CoSi2 thermal ALD recipe (substrate: Co/Si-terminated CoSi2(110), pulse order: Co(acac)2, SiH4, H2), doses: 10 Pa for 2 s then 100 Pa for 10 s then 100 Pa for 10 s, with 5 s purges, acac: acetylacetonate
functional: a mean-field microkinetic model on optB88-vdW//rev-vdW-DF2 (worse than guessing on published processes)
remark: this model missed its lab check; the model has no sink for the precursor's carbon, so any that stays limits growth; saturation is unsure, as dense layers rebuild the surface; no growth of CoSi2, with solid SiO2 favoured; that may be false, as this functional puts deposition too far uphill; not yet steady
net Co growth per cycle (300 °C): 0.00 atoms/nm²
net Si growth per cycle (300 °C): 0.0062 atoms/nm²

thermal ALD of Co on Co(0001) from CoH(PF3)4, then O3, doses: 10 Pa for 2 s then 100 Pa for 10 s, with 5 s purges
functional: a mean-field microkinetic model on rev-vdW-DF2 (worse than guessing on published processes)
remark: this model missed its lab check; may miss an oxide, with no Hubbard U; no growth of Co, with solid Co3O4 favoured; that may be false, as this functional puts deposition too far uphill; the precursor alone deposits more if its residues can form a compound
net Co growth per cycle (300 °C): 0.00 atoms/nm²
net Co growth per cycle (400 °C): 0.00 atoms/nm²